reaction Rh(acac)(CO)2* + O* → Rh(CH3C(O)CHC(CH2)O)(CO)2* + OH* on Rh(111) precovered with 7.6 O per nm², 1.57 nm² cell, acac: acetylacetonate; harmonic transition-state theory on optB88-vdW//rev-vdW-DF2 (remark: the same calculation in rev-vdW-DF2 missed its lab check on clean surfaces' barriers; the layer rearranges into a higher form than its reference, and a lower one may exist; the search may have missed a lower arrangement of the layer; may be too fast, as any rise to the separated fragments isn't counted); log10 of the forward rate constant in s⁻¹ (200 °C, per site at unit coverages): 3.2; log10 of the forward rate constant in s⁻¹ (300 °C, per site at unit coverages): 4.8; log10 of the forward rate constant in s⁻¹ (400 °C, per site at unit coverages): 5.9
α-GaN, Oᵢ defect, direction-averaged, q = -2, n_def = 1e20 cm⁻³, carrier-phonon scattering not included; HSE06 (partly with r2SCAN force constants) + T-matrix and Boltzmann transport (remark: the same calculation in r2SCAN missed its lab check on dopants that give free carriers; the defect's scattering is probably a little low); reduction of the lattice thermal conductivity at 300 K: 57 %; added thermal resistivity at 300 K: 5.6 m K/kW
Al(NMe2)3 adsorbed on bare Co(0001), molecular adsorption, coverage 0.68 nm⁻²; r2SCAN+rVV10 (remark: this method missed its lab check; counts from the monomer, though the vapour can be largely dimers); adsorption energy (negative if bound): -2.63 eV
amorphous InGaZnO₄ cooled from the melt at 270 K/ps, Ga atom (with a share of the trapped electrons; neighbours O at 1.89, 1.93 and 1.98 Å; nearest metal Zn at 2.56 Å; 1.68 Å from the defect) at an O vacancy (charge 0; the missing O was bonded to 1 In, 1 Ga and 2 Zn; nearest metals Zn at 1.7 Å, Zn at 1.7 Å, Ga at 1.7 Å, In at 2.4 Å and In at 3.4 Å); r2SCAN meta-GGA (remark: not checked against measurements; a learned potential made the glass; includes a lasting rearrangement of the glass; with the core hole its sign may differ); initial-state Ga 1s binding-energy shift (relative to its element's mean in the defect-free film): 0.16 eV; initial-state Ga 1s binding-energy shift (relative to the same atom without the defect): -0.17 eV
single Pt atom adsorbed on a suspended 2H-WSe₂ monolayer; rev-vdW-DF2 (remark: not checked against measurements); binding energy of the free neutral atom to the sheet (positive if bound): 2.69 eV
zinc-blende GaSb (F-43m), Ta on Ga's site; r2SCAN+rVV10 with HSE06 band edges (remark: an unsure finite-size correction; spin-orbit coupling matters here, and is left out; less sure for a partly filled d or f shell; a charge may not be stable); transition level above valence band (+1/0): 0.05 eV; transition level below conduction band (+1/0): 0.83 eV
AlCl₃ on alpha-cristobalite SiO₂(101) bearing 4.9 surface Cl per nm², molecular adsorption, coverage 0.61 nm⁻²; RPBE-D3//r2SCAN+rVV10 (remark: not checked against measurements; counts from the monomer, though the vapour can be largely dimers); adsorption energy (negative if bound): -0.44 eV
non-crystalline HfO₂, reaction Hf-O + H2 → Hf-H + H-O of one molecule with one Hf-O bond, breaking one 1.92 Å bond, chosen for its low saddle-point energy, between an attacked Hf with 7 O ligands and a leaving O linking 2 Hf at an angle of 113°; r2SCAN on r2SCAN+rVV10 geometries (remark: the same calculation in r2SCAN+rVV10 missed its lab check on reaction energies; a learned potential made the glass; other bonds change too; the search is unsure in glasses with a metal; the attacked bond doesn't fully break); reaction energy (from the free gas and the empty glass, negative if favourable): 0.41 eV
the transition state of the gas-phase protolysis TiF4 + CH3OH → Ti(CH3O)F3 + HF, singlet path; ωB97X-D3(BJ); H-F distance (forming bond): 1.13 Å; H-F Mayer bond order (forming bond): 0.51
amorphous mixed oxide of indium, gallium and zinc in the atomic proportions 5:1:6, Zn atom (bonded to 5 O; 3.89 Å from the defect) at an O vacancy holding one H (charge -1; as H on metal; the missing O was bonded to 4 In; nearest metals In at 1.7 Å, In at 2.2 Å, In at 2.3 Å, In at 2.6 Å and In at 3.7 Å); r2SCAN meta-GGA (remark: such values missed their lab check; a learned potential made the glass; it may ionize in a larger cell; metals trap two of the electrons, and in HSE06 such forms are almost never as stable as charge +1); quadrupole coupling C_Q of ⁶⁷Zn: -8.1 MHz; field-gradient asymmetry η: 0.89
amorphous Si3N4 with 4.3 NH2 and 4.3 NH per nm², reaction Ru(tmm)(CO)3 → Ru(tmm)(CO)2* + CO (Ru(tmm)(CO)3 = tricarbonyl(trimethylenemethane)ruthenium) at a full inhibitor layer of trichloro(propyl)silane (bound by Si(nPr)Cl3 + H* → SiC3H7Cl2* + HCl; 2.6 per nm²), 1.16 nm² cell, gas at 10 Pa; transition-state theory on r2SCAN+rVV10 (remark: not checked against measurements; a higher saddle may lie on the way; from a constrained structure, not a true saddle; its edge-sharing tetrahedra may be unusually reactive; one patch of a glass that a learned potential made; the slab has a lower form; with estimated vibrations); Arrhenius activation energy of the reaction from the adsorbed state (250 °C): 2.52 eV; log10 of the prefactor of the reaction from the adsorbed state in s⁻¹ (250 °C): 13.5; log10 of the rate constant of the reaction from the adsorbed state in s⁻¹ (250 °C): -10.8; log10 of the reverse rate constant in s⁻¹ (250 °C): 5.8; log10 of the reaction probability per collision (250 °C): -23.4
CH₃ on C-precovered Mo(110) (12.5 C/nm²), surface cell area 1.12 nm²; rev-vdW-DF2 (remark: this method missed its lab check on clean surfaces; the surface itself rearranges; the layer rearranges into a lower form than its reference; an adsorbed state may be short-lived; may include a further rebuilding of the surface); adsorption energy (negative if bound): -2.81 eV; change in adsorption energy from the clean surface (positive if weaker): -0.13 eV
amorphous mixed oxide of indium, gallium and zinc in the atomic proportions 1:1:4, Zn atom (bonded to 4 O; 3.43 Å from the defect) at an O vacancy (charge +2; the missing O was bonded to 2 In and 2 Zn; nearest metals Zn at 2.4 Å, In at 2.4 Å, In at 2.4 Å, Zn at 2.9 Å and Zn at 3.4 Å); r2SCAN meta-GGA (remark: such values missed their lab check; a learned potential made the glass); quadrupole coupling C_Q of ⁶⁷Zn: 6.8 MHz; field-gradient asymmetry η: 0.39
B occupying Si sites at the (211) twin boundary of C11b MoSi₂, solute replacing Si at 2.5 Å from the GB plane, coverage of 1 atom per 0.85 nm²; r2SCAN meta-GGA (remark: not checked against measurements); segregation energy from a substitutional site in bulk MoSi2 (negative if bound): -0.04 eV
atomic Ru adsorbed on Ru(10-15); r2SCAN+rVV10//rev-vdW-DF2 (remark: the same calculation in rev-vdW-DF2 missed its lab check); formation energy (against Ru(s)): 0.42 eV
LaRh3 (R-3m), r2SCAN structure; LAK + Boltzmann transport with a constant mean free path (remark: the same calculation in r2SCAN missed its lab check); ordinary weak-field Hall coefficient at 295 K (negative if electron-like) (field along a): 0.218 ×10⁻¹⁰ m³/C; ordinary weak-field Hall coefficient at 295 K (negative if electron-like) (field along c): 1.15 ×10⁻¹⁰ m³/C; ordinary weak-field Hall coefficient at 295 K (negative if electron-like) (averaged over directions): 0.529 ×10⁻¹⁰ m³/C
Pca2₁ HfO₂ with Ce on 12.5% of cation sites, the dopants filling neighbouring cation planes one after another along b, zero external stress, Hf₂₈Ce₄O₆₄ periodic cell, one domain, index 1 for the long axis and 3 for the polar axis, pointing along P relative to fluorite; r2SCAN+rVV10 (remark: not checked against measurements); piezoelectric constant e33: -1.81 C/m²; piezoelectric constant e31: -1.51 C/m²; piezoelectric constant e32: -1.36 C/m²; piezoelectric constant e15: -0.17 C/m²; piezoelectric constant e24: 0.67 C/m²
H-Si(100)(2×1) with one Si-H bond on each dimer atom, recoil ejection of Si from the surface, kick along the outward normal to the Si atom, which has 4 Si-Si bonds to the surface and lies 2.61 Å below the highest atom, 1.18 nm² cell at 0 K; r2SCAN meta-GGA (remark: this method missed its lab check on differences between elements' cohesive energies); frozen-atom removal energy (to take neutral Si far away with every atom frozen): 9.10 eV
amorphous Ga₂O₃ (a-Ga₂O₃), H atom (neighbours Ga at 1.64 Å (which has 3 O), Ga at 2.05 Å (3 O); nearest O at 2.56 and 2.73 Å) at an O vacancy holding one H (charge 0; as H on metal; the missing O was bonded to 3 Ga; nearest metals Ga at 1.8 Å, Ga at 2.2 Å, Ga at 2.2 Å, Ga at 3.0 Å and Ga at 3.2 Å); LAK on r2SCAN geometries (remark: not checked against measurements; a learned potential made the glass; this form is never the stable one in HSE06); isotropic ¹H hyperfine coupling: -23.5 MHz; principal ¹H hyperfine value (smallest in size): 9.6 MHz; principal ¹H hyperfine value (middle in size): -39.6 MHz; principal ¹H hyperfine value (largest in size): -40.5 MHz